Simulation summary

Formula & System & Functional & Remark & Passivation reaction energy (negative if exothermic) exchanging atoms with F2 molecules and O2 molecules (Fermi level at mid-gap of 4H-SiC) [eV] \\
\hline
O dangling bond (backed by one Si) with F in place of the O near the interface of SiO2 on the polar faces of 4H-SiC & in a-SiO2 3.3 Å from interface 1, the Si-face 4H-SiC(0001)/a-SiO2 interface & HSE & one site in one model; not checked against measurements & -3.44 \\